DFT results

Task: estimate the r²SCAN result for TiB2 in P6/mmm (AlB2-type structure, in tension along [10-10], other stresses relaxed).
Answer: transverse strain (along [-12-10], at 15% tensile strain) -0.9 %, transverse strain (along [-12-10], at 16.2% tensile strain) -1.0 % and transverse strain (along [-12-10], at 17.5% tensile strain) -1.0 %

Task: estimate the r²SCAN result for copper monoiodide in F-43m, No. 216 ([110] tensile deformation with full transverse and shear relaxation).
Answer: transverse strain (along [001], at 15% tensile strain) -11.5 %

Task: estimate the r²SCAN result for dititanium nitride in P4_2/mnm, No. 136 (anti-rutile-type structure, in tension along [100], other stresses relaxed).
Answer: transverse strain (perpendicular to the load and to [010], at 1% tensile strain) -0.1 %, transverse strain (perpendicular to the load and to [010], at 2.5% tensile strain) -0.3 %, transverse strain (perpendicular to the load and to [010], at 5% tensile strain) -0.8 %, transverse strain (perpendicular to the load and to [010], at 7.5% tensile strain) -1.2 %, transverse strain (perpendicular to the load and to [010], at 10% tensile strain) -1.7 % and transverse strain (perpendicular to the load and to [010], at 12.5% tensile strain) -2.1 %

Q: What does r²SCAN give for ruthenium monosilicide in Pm-3m, No. 221 ([111] tensile test at a constant confining pressure of 4 GPa, other stresses relaxed, stress and strain measured from the hydrostatically compressed state) (remark: past the first instability in r2SCAN)?
A: The transverse strain (perpendicular to the load and to [1-10], at 10% tensile strain) is -2.9 %, the transverse strain (perpendicular to the load and to [1-10], at 12.5% tensile strain) is -3.5 %, the transverse strain (perpendicular to the load and to [1-10], at 15% tensile strain) is -4.0 %, the transverse strain (perpendicular to the load and to [1-10], at 17.5% tensile strain) is -4.6 %, the transverse strain (perpendicular to the load and to [1-10], at 20% tensile strain) is -5.2 % and the transverse strain (perpendicular to the load and to [1-10], at 22.5% tensile strain) is -5.7 %.

Task: estimate the r²SCAN result for germanium(II) telluride in R3m, No. 160 (polar rhombohedral structure, in compression along [10-10], other stresses relaxed) (remark: past the first instability in r2SCAN).
Answer: transverse strain (perpendicular to the load and to [-12-10], at 10% compressive strain) 10.1 %, transverse strain (perpendicular to the load and to [-12-10], at 12% compressive strain) 15.5 %, transverse strain (perpendicular to the load and to [-12-10], at 14% compressive strain) 18.6 %, transverse strain (perpendicular to the load and to [-12-10], at 16% compressive strain) 20.6 %, transverse strain (perpendicular to the load and to [-12-10], at 18% compressive strain) 21.3 % and transverse strain (perpendicular to the load and to [-12-10], at 19% compressive strain) 20.2 %

Task: estimate the r²SCAN result for titanium(IV) oxide in P4_2/mnm, No. 136 (rutile-type structure, uniaxial tension along [100], other stresses relaxed) (remark: past the first instability in r2SCAN).
Answer: transverse strain (perpendicular to the load and to [010], at 32.5% tensile strain) -3.7 % and transverse strain (perpendicular to the load and to [010], at 35% tensile strain) -3.9 %

Task: estimate the r²SCAN result for indium monoarsenide in F-43m, No. 216 (under [100] uniaxial compressive stress).
Answer: transverse strain (perpendicular to the load and to [010], at 24% compressive strain) 10.1 %, transverse strain (perpendicular to the load and to [010], at 26% compressive strain) 11.0 %, transverse strain (perpendicular to the load and to [010], at 28% compressive strain) 11.9 % and transverse strain (perpendicular to the load and to [010], at 30% compressive strain) 12.8 %

Q: What does r²SCAN give for ruthenium monoaluminide in Pm-3m, No. 221 ([210] tensile deformation with full transverse and shear relaxation) (remark: past the first instability in r2SCAN)?
A: The transverse strain (along [001], at 22.5% tensile strain) is -7.7 %.

Task: estimate the r²SCAN result for a periodically ordered alloy containing 1 Pb_Cu per 16 Cu lattice sites in copper in Fm-3m, No. 225 (Cu15Pb (neutral, Im-3m), loaded in tension along [110] with the transverse and shear stresses relaxed).
Answer: transverse strain (perpendicular to the load and to [001], at 10% tensile strain) 3.2 %

Task: estimate the r²SCAN result for Ti5Si3 in P63/mcm (Mn5Si3-type structure, in tension along [10-10], other stresses relaxed).
Answer: transverse strain (perpendicular to the load and to [-12-10], at 15% tensile strain) -1.7 % and transverse strain (perpendicular to the load and to [-12-10], at 17.5% tensile strain) -2.0 %

Task: estimate the r²SCAN result for Al3Sc in Pm-3m (L12 structure, under a constant hydrostatic tension of 2 GPa, in tension along [100], other stresses relaxed, stress and strain counted from the hydrostatic state).
Answer: transverse strain (along [010], at 1% tensile strain) -0.1 %, transverse strain (along [010], at 2.5% tensile strain) -0.3 %, transverse strain (along [010], at 5% tensile strain) -0.6 %, transverse strain (along [010], at 7.5% tensile strain) -0.9 % and transverse strain (along [010], at 10% tensile strain) -1.2 %

Q: What does r²SCAN give for a periodically ordered alloy containing 1 Pt_Ru per 16 Ru lattice sites in elemental ruthenium in P6_3/mmc, No. 194 (P-6m2 Ru15Pt cell, zero net charge, [0001] tensile loading, transverse and shear stresses relaxed)?
A: The transverse strain (perpendicular to the load and to [2-1-10], at 12.5% tensile strain) is -2.3 % and the transverse strain (perpendicular to the load and to [2-1-10], at 15% tensile strain) is -2.7 %.

Task: estimate the r²SCAN result for aluminium arsenide in F-43m, No. 216 ([210] tensile deformation with full transverse and shear relaxation).
Answer: transverse strain (perpendicular to the load and to [001], at 15% tensile strain) -0.6 %, transverse strain (perpendicular to the load and to [001], at 17.5% tensile strain) -0.4 %, transverse strain (perpendicular to the load and to [001], at 20% tensile strain) -0.1 %, transverse strain (perpendicular to the load and to [001], at 22.5% tensile strain) 0.2 %, transverse strain (perpendicular to the load and to [001], at 25% tensile strain) 0.4 % and transverse strain (perpendicular to the load and to [001], at 27.5% tensile strain) 0.6 %

Task: estimate the r²SCAN result for carborundum in F-43m, No. 216 ([210] tensile deformation with full transverse and shear relaxation).
Answer: transverse strain (perpendicular to the load and to [001], at 1% tensile strain) -0.1 %, transverse strain (perpendicular to the load and to [001], at 2.5% tensile strain) -0.1 %, transverse strain (perpendicular to the load and to [001], at 5% tensile strain) -0.2 %, transverse strain (perpendicular to the load and to [001], at 7.5% tensile strain) -0.2 %, transverse strain (perpendicular to the load and to [001], at 10% tensile strain) -0.1 % and transverse strain (perpendicular to the load and to [001], at 12.5% tensile strain) 0.0 %

Task: estimate the r²SCAN result for HfO2 in Pca21 (polar orthorhombic structure, axes b < c < a, in tension along [010], other stresses relaxed).
Answer: transverse strain (along [100], at 15% tensile strain) -4.5 %, transverse strain (along [100], at 16.2% tensile strain) -4.8 % and transverse strain (along [100], at 17.5% tensile strain) -5.0 %

Task: estimate the r²SCAN result for an ordered alloy with Hf on 1 of 16 W sites in W in Im-3m (neutral W15Hf cell of symmetry Pm-3m, in tension along [100], other stresses relaxed).
Answer: transverse strain (perpendicular to the load and to [010], at 15% tensile strain) -4.2 %, transverse strain (perpendicular to the load and to [010], at 17.5% tensile strain) -5.1 % and transverse strain (perpendicular to the load and to [010], at 20% tensile strain) -6.0 %

Task: estimate the r²SCAN result for zirconium disilicide in Cmcm, No. 63 (C49, cell axes c < a < b, [010] tensile loading with transverse stresses relaxed to zero).
Answer: transverse strain (along [100], at 1% tensile strain) -0.3 %, transverse strain (along [100], at 2.5% tensile strain) -0.6 %, transverse strain (along [100], at 5% tensile strain) -1.2 %, transverse strain (along [100], at 7.5% tensile strain) -1.8 %, transverse strain (along [100], at 10% tensile strain) -2.3 % and transverse strain (along [100], at 12.5% tensile strain) -2.7 %

Q: What does r²SCAN give for BP in F-43m (in tension along [100], other stresses relaxed) (remark: past the first instability in r2SCAN)?
A: The transverse strain (perpendicular to the load and to [010], at 30% tensile strain) is -0.4 %, the transverse strain (perpendicular to the load and to [010], at 32.5% tensile strain) is -0.3 %, the transverse strain (perpendicular to the load and to [010], at 35% tensile strain) is -0.5 %, the transverse strain (perpendicular to the load and to [010], at 37.5% tensile strain) is -0.4 % and the transverse strain (perpendicular to the load and to [010], at 40% tensile strain) is -0.9 %.

Task: estimate the r²SCAN result for silicon(IV) oxide in P4_12_12, No. 92 (low cristobalite, [001] uniaxial tensile loading, transverse and shear stresses relaxed).
Answer: transverse strain (along [100], at 1% tensile strain) 0.2 % and transverse strain (along [100], at 2.5% tensile strain) 0.3 %

Task: estimate the r²SCAN result for a periodically ordered alloy containing 1 Ag_Mo per 16 Mo lattice sites in molybdenum in Im-3m, No. 229 (charge-neutral Mo15Ag cell with Pm-3m symmetry, uniaxial tensile loading along [100], all other stress components relaxed to zero).
Answer: transverse strain (perpendicular to the load and to [010], at 1% tensile strain) -0.3 %, transverse strain (perpendicular to the load and to [010], at 2.5% tensile strain) -0.7 %, transverse strain (perpendicular to the load and to [010], at 5% tensile strain) -1.4 %, transverse strain (perpendicular to the load and to [010], at 7.5% tensile strain) -2.1 %, transverse strain (perpendicular to the load and to [010], at 10% tensile strain) -2.9 % and transverse strain (perpendicular to the load and to [010], at 11.2% tensile strain) -3.3 %

Task: estimate the r²SCAN result for niobium(III) nitride in Fm-3m, No. 225 ([111] tensile test at a constant confining pressure of 8 GPa, other stresses relaxed, stress and strain measured from the hydrostatically compressed state) (remark: in r2SCAN the structure is unstable, or nearly so, even before it's strained).
Answer: transverse strain (perpendicular to the load and to [1-10], at 11.2% tensile strain) -4.2 %, transverse strain (perpendicular to the load and to [1-10], at 12.5% tensile strain) -4.7 %, transverse strain (perpendicular to the load and to [1-10], at 15% tensile strain) -5.5 %, transverse strain (perpendicular to the load and to [1-10], at 17.5% tensile strain) -6.1 %, transverse strain (perpendicular to the load and to [1-10], at 20% tensile strain) -6.7 % and transverse strain (perpendicular to the load and to [1-10], at 22.5% tensile strain) -7.1 %

Q: What does r²SCAN give for Mo2C in Pbcn (ζ-Fe2N-type structure, axes a < c < b, in tension along [001], other stresses relaxed)?
A: The transverse strain (along [100], at 1% tensile strain) is -0.4 %, the transverse strain (along [100], at 2.5% tensile strain) is -0.9 %, the transverse strain (along [100], at 5% tensile strain) is -1.7 %, the transverse strain (along [100], at 7.5% tensile strain) is -2.5 %, the transverse strain (along [100], at 10% tensile strain) is -3.1 % and the transverse strain (along [100], at 12.5% tensile strain) is -3.7 %.

Task: estimate the r²SCAN result for iridium monosilicide in Pnma, No. 62 (structure type MnP, lattice parameters b < a < c, [001] tensile test under uniaxial stress conditions).
Answer: transverse strain (along [100], at 1% tensile strain) 0.0 %, transverse strain (along [100], at 2.5% tensile strain) -0.1 %, transverse strain (along [100], at 5% tensile strain) -0.3 %, transverse strain (along [100], at 7.5% tensile strain) -0.6 %, transverse strain (along [100], at 10% tensile strain) -0.9 % and transverse strain (along [100], at 12.5% tensile strain) -1.3 %

Task: estimate the r²SCAN result for palladium monosilicide in Pnma, No. 62 (structure type MnP, lattice parameters b < a < c, [010] tensile test under uniaxial stress conditions).
Answer: transverse strain (along [100], at 1% tensile strain) -0.3 %, transverse strain (along [100], at 2.5% tensile strain) -0.7 %, transverse strain (along [100], at 5% tensile strain) -1.3 %, transverse strain (along [100], at 7.5% tensile strain) -1.9 %, transverse strain (along [100], at 10% tensile strain) -2.4 % and transverse strain (along [100], at 12.5% tensile strain) -2.8 %